Simulation summary

With DFT-PBEsol, we obtain for a Zn dopant on a Fe site (next to 4 B, 6 Co, 4 Fe and 1 Ni) in Fe₃Co₄NiB₄ (space group Amm2) (substitution level 1/9) an a-axis length of 6.969 Å, a length of lattice vector b of 4.170 Å, a cell length c of 7.058 Å, a mean dopant–neighbour distance over the 15 closest atoms of 2.479 Å and an atomic volume change ΔΩ/Ω0 of 0.721 %.

Calculations on the (100) face of Cu₂InAlTe₄ (space group I4̄2m) (12.2 Å thin film) with DFT-HSE06 yield a CBM depth below vacuum of 3.59 eV.

Calculations on the (100) face of Ba₂YO₃F (space group P4/nmm) (4.3 Å thin film) with SevenNet-0 (machine-learned potential) yield a surface energy per unit area of 0.52 J m⁻².

With DFT-HSE06, we obtain for an O dopant on a F site in RaFAt (space group P4/nmm) (substitution level 1/8) a calculated maximum bandgap in the neighbourhood of the Fermi energy of 2.554 eV, a calculated energy gap between occupied and unoccupied states of 1.203 eV, a total spin moment per cell of 1 μ_B and a largest atomic spin magnetic moment of 0.861 μ_B.

With DFT-PBEsol, we obtain for the (10-10) surface of LaIr (space group P63/mmc) (7.7 Å film) a calculated VBM–CBM gap of 0.00 eV.

With HISS+SOC, we obtain for the (110) face of Tl₄ZrTe₄ (space group C2/m) (16.2 Å thin film) a CBM depth below vacuum of 3.51 eV.

With DFT-r2SCAN, we obtain for MgCdHg₂Se₄ (space group P4mm) an a-axis length of 3.966 Å, a cell length c of 11.72 Å, a D_calc of 7.689 g/cm3, a mean nearest-neighbour distance of 2.791 Å and an average distance between Se and its 6 nearest neighbours of 2.847 Å.

With HISS, we obtain for the (010) face of Bi₃AsS₃ (space group P2₁/m) (6.2 Å thin film) (remark: doubtful: it includes the strain energy of another functional's geometry) a surface energy per unit area of 0.59 J m⁻².

Calculations on a neutral vacancy on the N sublattice in La₂NiN₂ (space group I4/mmm) (25-atom simulation cell, with respect to the elemental phases) with r²SCAN+rVV10 yield an E_f of 3.25 eV.

With DFT-PBEsol, we obtain for HfNb2B4 (space group Immm) an electronic density of states near the Fermi level (within about 0.2 eV) of 0.154 states/eV per atom, a G_Hill of 226.8 GPa, a Young's modulus (Voigt–Reuss–Hill average) of 532.6 GPa, an isotropic Poisson ratio (VRH) of 0.174, a polycrystalline longitudinal sound velocity of 7.931 km/s and a S-wave velocity of the polycrystalline material of 4.981 km/s.

With DFT-HSE06, we obtain for the (001) surface of GeSi4 (space group I41/amd) (13.7 Å film, hydrogen-capped) a calculated VBM–CBM gap of 1.53 eV. Experiment gives Si0.8Ge0.2 (alloy, amorphous) an optical gap of 1.62 eV (film, hydrogenated (a-Si1-xGex:H), glow discharge).

With DFT-HSE06, we obtain for Ir4Bi3AsS4 (space group R3) a volume of 18.6 Å³ per atom.